{"formula": "GaAl2F9", "sg": "Cmmm", "case": "Cl_F center (site 4 of 4), substitution level 1/18", "xc": "SevenNet-l3i5+D3(BJ) (machine-learned potential)", "substitution energy [eV]": 3.65}